Computed values

Sr2CdIn3 [Cm] was studied in r²SCAN, where its mean density of states in a window of roughly ±0.2 eV centred on E_F equals 0.339 states/eV per atom, its direction-averaged ω_p equals 3.141 eV and its ρ × λ (directional average) equals 30.70 10⁻¹⁶ Ω m².
MoPt2-type VNi2 (-0.8% (010) biaxial strain) was studied in OFR2, where its mean density of states in a window of roughly ±0.2 eV centred on E_F equals 0.841 states/eV per atom and its mean Fermi velocity ⟨v_F⟩ equals 3.580 10⁵ m/s.
Bi2TeS [R3m] was studied in GGA-PBEsol, where its mean density of states in a window of roughly ±0.2 eV centred on E_F equals 0.429 states/eV per atom and its mean Fermi velocity ⟨v_F⟩ equals 7.198 10⁵ m/s.
Ba2AlSi3 [Imm2, No. 44] (using the Ca2AlSi3 cell parameters) was studied in HSE, where its mean density of states in a window of roughly ±0.2 eV centred on E_F equals 0.341 states/eV per atom.
Ru2Ga3 [I4/mmm] (+1.5% uniaxial strain along [100], other dimensions held) was studied in GGA-PBEsol, where its mean density of states in a window of roughly ±0.2 eV centred on E_F equals 0.422 states/eV per atom, its strain energy equals 2.942 meV atom⁻¹ and its stress along the uniaxial loading direction (positive for tension) equals 4.473 GPa.
YCu2Si2 [I4/mmm, No. 139] was studied in DFT-LDA, where its mean density of states in a window of roughly ±0.2 eV centred on E_F equals 0.229 states/eV per atom.
In3AlSb2As2 [R3m, No. 160] was studied in HSE, where its mean density of states in a window of roughly ±0.2 eV centred on E_F equals 0.023 states/eV per atom.
Within rSCAN, Pt2AuZn [Pmm2, No. 25] (using the Pt2CuZn cell parameters) is found to have a mean density of states in a window of roughly ±0.2 eV centred on E_F of 0.360 states/eV per atom and a mean Fermi velocity ⟨v_F⟩ of 7.209 10⁵ m/s.
Within AM05, CoAu2CuSn2 [Immm, No. 71] (-0.75% uniaxial strain parallel to [100]) (remark: not the ground state) is found to have a mean density of states in a window of roughly ±0.2 eV centred on E_F of 0.635 states/eV per atom, a degree of spin polarisation around E_F of -32.97 % and a largest local magnetic moment (spin contribution) of 0.830 Bohr magnetons.
Zr2VC3 [P-3m1] was studied in r²SCAN, where its mean density of states in a window of roughly ±0.2 eV centred on E_F equals 0.383 states/eV per atom, its direction-averaged ω_p equals 3.813 eV, its intraband plasma energy for polarisation parallel to the basal plane equals 3.696 eV, its c-axis Drude plasma frequency equals 4.037 eV, its ρ × λ (directional average) equals 14.32 10⁻¹⁶ Ω m² and its in-plane ρλ product equals 15.41 10⁻¹⁶ Ω m².
Within r2SCAN+SOC, Ti3TaGe2 [P-3m1] is found to have a mean density of states in a window of roughly ±0.2 eV centred on E_F of 0.569 states/eV per atom.
Within r²SCAN, L12 TiCo3 [Pm-3m] (-2.4% biaxial strain in the (110) plane) (remark: doubtful) is found to have a mean density of states in a window of roughly ±0.2 eV centred on E_F of 0.799 states/eV per atom, a mean Fermi velocity ⟨v_F⟩ of 2.896 10⁵ m/s, a degree of spin polarisation around E_F of -91.55 %, a largest local magnetic moment (spin contribution) of 1.337 Bohr magnetons, a strain energy of 16.82 meV atom⁻¹ and an average in-plane stress (σ_xx + σ_yy)/2 (tensile > 0) of -10.09 GPa.
Within r2SCAN+SOC, CuZn3 [I4/mmm, No. 139] is found to have a mean density of states in a window of roughly ±0.2 eV centred on E_F of 0.219 states/eV per atom and a mean Fermi velocity ⟨v_F⟩ of 11.70 10⁵ m/s.
YZn3Cu2 [Cmmm, No. 65] was studied in PBEsol+SOC, where its mean density of states in a window of roughly ±0.2 eV centred on E_F equals 0.487 states/eV per atom.
D019 Fe3Sn [P63/mmc] (+5.4% shear strain between [11-20] and [0001]) was studied in r²SCAN, where its mean density of states in a window of roughly ±0.2 eV centred on E_F equals 0.527 states/eV per atom, its degree of spin polarisation around E_F equals -31.18 %, its largest local magnetic moment (spin contribution) equals 2.796 Bohr magnetons, its strain energy equals 5.854 meV atom⁻¹ and its shear component of the stress tensor equals 2.236 GPa. As measured, unstrained Fe3Sn (D0_19, P63/mmc) has an ordered moment of 2.27 μB (for Fe, 77 K).
Within MS1, Sn3Si7 [I-4m2, No. 119] (-1.5% (001) biaxial strain, out-of-plane dimension fixed) is found to have a mean density of states in a window of roughly ±0.2 eV centred on E_F of 0.100 states/eV per atom, a strain energy of 6.744 meV atom⁻¹ and an average in-plane stress (σ_xx + σ_yy)/2 (tensile > 0) of -2.942 GPa.
HfZrNi4B4 [Cmmm, No. 65] (shear strain of +2.4% between the [001] and [010] directions) was studied in DFT-LDA, where its mean density of states in a window of roughly ±0.2 eV centred on E_F equals 0.548 states/eV per atom.
B2 CoGa (shear strain of +6.75% between the [001] and [110] directions) was studied in OFR2, where its mean density of states in a window of roughly ±0.2 eV centred on E_F equals 0.666 states/eV per atom, its mean Fermi velocity ⟨v_F⟩ equals 2.597 10⁵ m/s, its strain energy equals 20.73 meV atom⁻¹ and its shear component of the stress tensor equals 8.628 GPa.
Within HSE, Hf2Nb2VN5 [P3m1, No. 156] is found to have a mean density of states in a window of roughly ±0.2 eV centred on E_F of 0.270 states/eV per atom.
LaAuGa2 [R-3m, No. 166] (-1.5% (0001) biaxial strain) was studied in HSE, where its mean density of states in a window of roughly ±0.2 eV centred on E_F equals 0.384 states/eV per atom, its mean Fermi velocity ⟨v_F⟩ equals 7.059 10⁵ m/s, its strain energy equals 6.139 meV atom⁻¹ and its average in-plane stress (σ_xx + σ_yy)/2 (tensile > 0) equals -2.958 GPa.
Within GGA-PBEsol, NbRu2 [P-6m2, No. 187] is found to have a mean density of states in a window of roughly ±0.2 eV centred on E_F of 1.014 states/eV per atom, an isotropic shear modulus μ (Hill approximation) of 70.81 GPa, a Young's modulus (Voigt–Reuss–Hill average) of 195.2 GPa, a single-crystal elastic constant C11 of 373.8 GPa, a single-crystal elastic constant C12 of 241.5 GPa and a single-crystal elastic constant C13 of 173.2 GPa.
Within GGA-PBEsol, Mg2Ga [P-62m, No. 189] is found to have a mean density of states in a window of roughly ±0.2 eV centred on E_F of 0.314 states/eV per atom.
rutile NbO2 (using the MoO2 cell parameters) was studied in GGA-PBEsol, where its mean density of states in a window of roughly ±0.2 eV centred on E_F equals 0.755 states/eV per atom.
Within r2SCAN+SOC, La2PdCuGe2 [P-6m2] (at 1.5 GPa) is found to have a mean density of states in a window of roughly ±0.2 eV centred on E_F of 0.510 states/eV per atom.
Within DFT-LDA, Cu3P2 [P-4m2, No. 115] is found to have a mean density of states in a window of roughly ±0.2 eV centred on E_F of 0.398 states/eV per atom.
TaIr [Cmcm, No. 63] was studied in rSCAN, where its mean density of states in a window of roughly ±0.2 eV centred on E_F equals 0.535 states/eV per atom, its mean Fermi velocity ⟨v_F⟩ equals 3.958 10⁵ m/s and its relative total energy (P4/mmm phase taken as zero) equals -9.42 meV atom⁻¹.
Within GGA-PBEsol, HfPdCu4 [F-43m] is found to have a mean density of states in a window of roughly ±0.2 eV centred on E_F of 0.474 states/eV per atom, an isotropic shear modulus μ (Hill approximation) of 69.93 GPa, a Young's modulus (Voigt–Reuss–Hill average) of 185.7 GPa, a single-crystal elastic constant C11 of 277.0 GPa, a single-crystal elastic constant C12 of 131.6 GPa and a single-crystal elastic constant C44 of 68.15 GPa.
NiAuIn2 [R3m, No. 160] was studied in HISS, where its mean density of states in a window of roughly ±0.2 eV centred on E_F equals 0.365 states/eV per atom and its mean Fermi velocity ⟨v_F⟩ equals 8.231 10⁵ m/s.
Within GGA-PBEsol, CdPbAs2 [P-4m2] is found to have a mean density of states in a window of roughly ±0.2 eV centred on E_F of 0.158 states/eV per atom, a mean Fermi velocity ⟨v_F⟩ of 4.306 10⁵ m/s, an isotropic shear modulus μ (Hill approximation) of 17.59 GPa, a Young's modulus (Voigt–Reuss–Hill average) of 47.20 GPa, a single-crystal elastic constant C11 of 76.00 GPa and a single-crystal elastic constant C12 of 31.58 GPa.
Pb2Ge3 [R3m] (on the lattice of Sn2Ge3) was studied in GGA-PBEsol, where its mean density of states in a window of roughly ±0.2 eV centred on E_F equals 0.148 states/eV per atom.
MnRuAuAl [F-43m, No. 216] was studied in GGA-PBEsol, where its mean density of states in a window of roughly ±0.2 eV centred on E_F equals 0.546 states/eV per atom, its mean Fermi velocity ⟨v_F⟩ equals 4.156 10⁵ m/s, its degree of spin polarisation around E_F equals -24.86 % and its largest local magnetic moment (spin contribution) equals 3.595 Bohr magnetons.
Within r²SCAN, PtCuGa4 [P4/mmm] is found to have a mean density of states in a window of roughly ±0.2 eV centred on E_F of 0.304 states/eV per atom, a direction-averaged ω_p of 7.655 eV, an intraband plasma energy for polarisation parallel to the basal plane of 7.816 eV, a c-axis Drude plasma frequency of 7.320 eV, a ρ × λ (directional average) of 9.450 10⁻¹⁶ Ω m² and an in-plane ρλ product of 9.042 10⁻¹⁶ Ω m².